{"formula": "V₂Ca₂SrO₈", "sg": "R3̄, no. 148", "case": "at a temperature of 300 K", "xc": "DFT-r2SCAN", "frequency at 50% cumulative lattice thermal conductivity [1/cm]": 78, "frequency at 90% cumulative lattice thermal conductivity [1/cm]": 388}